Simulation summary

crystal, symmetry, system, theory, displacement of O from the ideal lattice site [Å]
iridium (Ir), Fm-3m, "interstitial carbon paired with off-centre substitutional oxygen on the iridium site, 108-site supercell, 5.16 Å apart, sharing no host neighbours, C beside 6 Ir, O beside 3 Ir", r²SCAN, 1.11